Calculated properties

Within HSE03, InHBr(001) surface in No. 12 (13.4 Å film) is found to have a calculated smallest direct gap of 2.873 eV.